Ir₃Au (space group R3̄m)
functional: r2SCAN+SOC
N(E) within ~0.2 eV of E_F: 0.898 states/eV per atom
Fermi-surface average of v_F: 4.866 10⁵ m/s